Calculated properties

With ωB97M(2)//PBE0-D3(BJ), we obtain for the gas-phase reaction TaO(NMe2)3 → Ta(O)H(NMe2)2 + MeN=CH2 (remark: not checked against measurements) a reaction enthalpy at 298 K of 186.9 kJ/mol.

With r²SCAN, we obtain for Si on Hf's site next to a vacancy of O in monoclinic HfO2 (P21/c) (charge 0, on the O site with 3 Hf at 2.04 to 2.14 Å, atom: O with 1 Si at 1.70 Å and 2 Hf at 2.11 to 2.20 Å, 1.7 Å from the defect) a Bader charge of O (ground state) of -1.49 e and a change in the Bader charge of O (from the perfect crystal) of -0.20 e.

With HSE06, we obtain for substitutional aluminum on the zirconium site (Al_Zr) in monoclinic ZrO2 (charge 0, spin 1/2, about C1 symmetry, nucleus: Zr with 7 O at 2.05 to 2.32 Å, 2.32 Å from the atom with the most spin) (remark: a lower, rearranged state exists) a quadrupole coupling eQVzz/h of ⁹¹Zr of -38.7 MHz, a field-gradient asymmetry η of 0.46, a net spin on the atom (in its Voronoi cell) of -0.011 electrons, a net s spin on the atom (in its PAW sphere) of -0.002 electrons, a net p spin on the atom (in its PAW sphere) of -0.001 electrons and a net d spin on the atom (in its PAW sphere) of -0.008 electrons.

With r²SCAN, we obtain for oxygen-vacancy–fluorine complex near the interface of an amorphous HfO2 film on amorphous InGaZn4O7 (5.4 Å deep in a-HfO2, measured from interface 1) (remark: one site in one model; the defect moves or rebonds away from this site; a lower structure may be missing; not checked against measurements) a binding energy (positive if bound) relative to interstitial F 4.1 Å into the amorphous HfO2 (Fermi level at the VBM of amorphous InGaZn4O7) of -1.02 eV, a binding energy (positive if bound) relative to interstitial F 4.1 Å into the amorphous HfO2 (Fermi level at mid-gap of amorphous InGaZn4O7) of 0.12 eV and a binding energy (positive if bound) relative to interstitial F 4.1 Å into the amorphous HfO2 (Fermi level at the CBM of amorphous InGaZn4O7) of 0.12 eV.